First-principles data

Calculations on tetragonal SbSeO in I4/mmm, no. 139 (on the lattice of SbSO) with TM yield a density of states within about 0.2 eV of the Fermi level of 0.131 states/eV per atom.
With mBEEF, we obtain for cubic LuWF6 in Fm-3m, no. 225 a density of states within about 0.2 eV of the Fermi level of 1.761 states/eV per atom.
Calculations on tetragonal Ta5VAu2 in P-4m2, no. 115 with r²SCAN yield a density of states within about 0.2 eV of the Fermi level of 0.907 states/eV per atom, a spin polarisation near the Fermi level of 21.30 % and a largest spin moment on one atom of 1.485 μB.
With WC, we obtain for Hf3VFe4 in P4/mmm a density of states within about 0.2 eV of the Fermi level of 0.686 states/eV per atom, a spin polarisation near the Fermi level of 52.69 %, a largest spin moment on one atom of 0.766 μB, a magnetocrystalline anisotropy (positive for an easy axis) of 0.018 meV/atom, a magnetocrystalline anisotropy per volume (positive for an easy axis) of 0.199 MJ/m³ and an orbital moment of the most magnetic element of 0.013 μB.
Calculations on tetragonal AuCu2Al in P4/mmm, no. 123 with AM05 yield a density of states within about 0.2 eV of the Fermi level of 0.302 states/eV per atom and a mean Fermi velocity of 10.46 10⁵ m/s.
With r²SCAN+rVV10, we obtain for orthorhombic IrCuAl in Imma, no. 74 a density of states within about 0.2 eV of the Fermi level of 0.405 states/eV per atom.
With GGA-PBEsol, we obtain for tetragonal TiTaO4 in I-4m2, no. 119 (+1.6% biaxial strain in the (001) plane) a density of states within about 0.2 eV of the Fermi level of 0.612 states/eV per atom, a spin polarisation near the Fermi level of 65.43 %, a largest spin moment on one atom of 0.517 μB, an energy relative to the unstrained cell of 5.971 meV/atom and a mean in-plane stress, positive in tension of 5.399 GPa.
Calculations on Heusler Co2MnGa in Fm-3m (-2.4% uniaxial strain along [110], other dimensions held) with GGA-PBEsol yield a density of states within about 0.2 eV of the Fermi level of 0.527 states/eV per atom, a mean Fermi velocity of 1.912 10⁵ m/s, a spin polarisation near the Fermi level of 78.87 %, a largest spin moment on one atom of 2.618 μB, a magnetocrystalline anisotropy (positive for an easy axis) of -0.003 meV/atom and a magnetocrystalline anisotropy per volume (positive for an easy axis) of -0.040 MJ/m³. Experimentally, unstrained Co2MnGa (L21, Fm-3m) has an ordered moment of 3 μB (for Mn).
Calculations on orthorhombic ScPtAuCu in Pmmm, no. 47 (+2.25% biaxial strain in the (001) plane) with LDA yield a density of states within about 0.2 eV of the Fermi level of 0.641 states/eV per atom and a mean Fermi velocity of 3.936 10⁵ m/s.
Calculations on tetragonal MnCo2Al5 in I4/mmm, no. 139 with GGA-PBEsol yield a density of states within about 0.2 eV of the Fermi level of 0.417 states/eV per atom, a spin polarisation near the Fermi level of 37.32 % and a largest spin moment on one atom of 2.127 μB.
With r²SCAN, we obtain for rhombohedral BaAg2Ga in R-3m, no. 166 a density of states within about 0.2 eV of the Fermi level of 0.528 states/eV per atom and a mean Fermi velocity of 5.852 10⁵ m/s.
With r²SCAN, we obtain for rhombohedral KLiAuAs in R3m, no. 160 a density of states within about 0.2 eV of the Fermi level of 0.041 states/eV per atom.
With BLYP, we obtain for tetragonal CaAgTe2 in P4/mmm, no. 123 a density of states within about 0.2 eV of the Fermi level of 0.519 states/eV per atom and a mean Fermi velocity of 4.958 10⁵ m/s.
Calculations on monoclinic PdAuAg2Bi6 in P2, no. 3 with optB86b-vdW yield a density of states within about 0.2 eV of the Fermi level of 0.435 states/eV per atom.
Calculations on tetragonal YAg2Ga2 in I4/mmm, no. 139 (at 7.5 GPa) with GGA-PBEsol yield a density of states within about 0.2 eV of the Fermi level of 0.519 states/eV per atom.
With WC, we obtain for hexagonal K2In in P6/mmm, no. 191 a density of states within about 0.2 eV of the Fermi level of 0.683 states/eV per atom and a mean Fermi velocity of 3.563 10⁵ m/s.
Calculations on cubic Cr6SnPb in Pm-3, no. 200 (on the lattice of Mo6SnPb) with v2-sregTM (remark: doubtful: a control may not isolate what it is meant to, or may not be quite as described) yield a density of states within about 0.2 eV of the Fermi level of 0.842 states/eV per atom.
Calculations on tetragonal LaNiSnGe2 in I4mm, no. 107 with WC yield a density of states within about 0.2 eV of the Fermi level of 0.275 states/eV per atom.
Calculations on GeTa4C4Sn in I-4 with HSE yield a density of states within about 0.2 eV of the Fermi level of 0.385 states/eV per atom.
With HSE, we obtain for cubic Li3Ge in Fm-3m, no. 225 a density of states within about 0.2 eV of the Fermi level of 0.278 states/eV per atom and a mean Fermi velocity of 8.964 10⁵ m/s.
Calculations on cubic GaGeBi2 in Fm-3m, no. 225 with LAK (remark: doubtful) yield a density of states within about 0.2 eV of the Fermi level of 0.656 states/eV per atom and a mean Fermi velocity of 9.521 10⁵ m/s.
With LDA, we obtain for orthorhombic WSTe in Aem2, no. 39 (on the lattice of HfSTe) a density of states within about 0.2 eV of the Fermi level of 0.582 states/eV per atom.
Calculations on cubic UIrSb in F-43m, no. 216 with r²SCAN+SOC yield a density of states within about 0.2 eV of the Fermi level of 1.671 states/eV per atom, a largest spin moment on one atom of 1.885 μB and a largest orbital moment on one atom, in size of 1.618 μB.
With WC, we obtain for Pd6TlSb in P4/mmm a density of states within about 0.2 eV of the Fermi level of 0.371 states/eV per atom.
With HSE06+D3(BJ), we obtain for TlGaSTe in P3m1 (+3% biaxial strain in the (0001) plane) a density of states within about 0.2 eV of the Fermi level of 0.036 states/eV per atom.
With mTASK, we obtain for CdSnS in P3m1 (-1.2% biaxial strain in the (0001) plane) a density of states within about 0.2 eV of the Fermi level of 0.281 states/eV per atom and a mean Fermi velocity of 8.252 10⁵ m/s.
With LDA, we obtain for Ti2Te in P63/mmc a density of states within about 0.2 eV of the Fermi level of 0.649 states/eV per atom.
Calculations on TaRu2CrN4 in R3m with r²SCAN yield a density of states within about 0.2 eV of the Fermi level of 0.331 states/eV per atom, a spin polarisation near the Fermi level of 97.82 % and a largest spin moment on one atom of 3.045 μB.
Calculations on hexagonal MoCo7 in P-6m2, no. 187 with v2-sregTM yield a density of states within about 0.2 eV of the Fermi level of 0.820 states/eV per atom, a spin polarisation near the Fermi level of -42.73 % and a largest spin moment on one atom of 1.748 μB.
With LDA, we obtain for hexagonal Zr3N in P6322, no. 182 (remark: doubtful: the average over energy may be far from the value at the Fermi level itself, and can even change the other way) a density of states within about 0.2 eV of the Fermi level of 0.709 states/eV per atom.
With SCAN, we obtain for Mg3La4Ag in P4/mmm a density of states within about 0.2 eV of the Fermi level of 0.907 states/eV per atom.
Calculations on orthorhombic ScRh4In3 in Pmmm, no. 47 with SCAN yield a density of states within about 0.2 eV of the Fermi level of 0.285 states/eV per atom.